According to r²SCAN+rVV10, NdS2Tl (R-3m) (remark: 4f moments left out) has a net magnetic moment μ of 0.00 μB/atom.